1. LaAl5 (Cmmm): DFT-r2SCAN heat of formation -0.16 eV atom⁻¹
2. La2PS (P4/mmm): r2SCAN+rVV10 heat of formation -2.19 eV atom⁻¹
3. SrMg2BiSb (P3m1): r2SCAN+rVV10 heat of formation -0.84 eV atom⁻¹
4. MgHfRhIr (F-43m): DFT-r2SCAN heat of formation -0.92 eV atom⁻¹
5. CsSnSbSe3 (P21/m): r2SCAN+rVV10 heat of formation -0.68 eV atom⁻¹
6. CsNa3(NO3)4 (R32): DFT-r2SCAN heat of formation -0.98 eV atom⁻¹
7. Ca3Cu4Al4 (I-43m): DFT-r2SCAN heat of formation -0.25 eV atom⁻¹
8. C16H14F6N4O6S2Te2 (P-1): r2SCAN+rVV10 heat of formation -0.48 eV atom⁻¹
9. WOF3 (C2/m): r2SCAN+U+rVV10 heat of formation -2.60 eV atom⁻¹
10. Mn5Ru3 (Pmmm): DFT-r2SCAN heat of formation -0.12 eV atom⁻¹
11. LiUNpSe4 (Imma): r2SCAN+rVV10 heat of formation -1.60 eV atom⁻¹
12. Sr3Au2Zn4 (C2/m): DFT-r2SCAN heat of formation -0.49 eV atom⁻¹
13. La2Pd2SiAs (P-6m2): DFT-r2SCAN heat of formation -1.18 eV atom⁻¹
14. KPdPuS3 (Cmcm): DFT-r2SCAN heat of formation -1.41 eV atom⁻¹
15. HfPdPt6 (P4/mmm): DFT-r2SCAN heat of formation -0.61 eV atom⁻¹
16. Sr6Ge5N2 (Pmmn): DFT-r2SCAN heat of formation -0.78 eV atom⁻¹
17. Ba2AlUS6 (Fm-3m): DFT-r2SCAN heat of formation -1.90 eV atom⁻¹
18. Ba3CuFe2O9 (P-3m1): r2SCAN+U heat of formation -1.95 eV atom⁻¹
19. Ba3Sr12In (P4/mmm): DFT-r2SCAN heat of formation -0.05 eV atom⁻¹
20. AuP10 (P-1): r2SCAN+rVV10 heat of formation -0.03 eV atom⁻¹
21. K2TcCl6 (Fm-3m): r2SCAN+rVV10 heat of formation -1.71 eV atom⁻¹
22. BaMg2AuSi (I4mm): DFT-r2SCAN heat of formation -0.54 eV atom⁻¹
23. Ca4TiTa3N8 (R-3m): DFT-r2SCAN heat of formation -1.50 eV atom⁻¹
24. InSbO4 (Cmmm): DFT-r2SCAN heat of formation -1.70 eV atom⁻¹
25. Na3AsO3S (R3c): DFT-r2SCAN heat of formation -1.64 eV atom⁻¹
26. MgZn4Al (F-43m): DFT-r2SCAN heat of formation 0.00 eV atom⁻¹
27. Sc2SI2 (R-3m): r2SCAN+rVV10 heat of formation -1.70 eV atom⁻¹
28. CoRhIr6 (P4/mmm): DFT-r2SCAN heat of formation 0.01 eV atom⁻¹
29. Sc3HfN4 (Cmmm): DFT-r2SCAN heat of formation -2.18 eV atom⁻¹
30. Hf2NiPd3 (P4mm): DFT-r2SCAN heat of formation -0.69 eV atom⁻¹
31. Ca6ZnGa (I4/mmm): DFT-r2SCAN heat of formation -0.20 eV atom⁻¹
32. Rb4Np3O10 (I4/mmm): r2SCAN+U heat of formation -2.79 eV atom⁻¹